Calculated properties

Cs2Cu(SeO4)2·4H2O (space group P21/c) by r²SCAN -> elastic modulus c46 -2.1 GPa